compound & symmetry & case & theory & remark & minimum carrier injection barrier from InP in G0W0 [eV] \\
\hline
SnIrSe & P21/c & (001) surface & band alignment in G0W0 (on r²SCAN's bands) & about 0.4 eV more on a face of like energy & -0.72 \\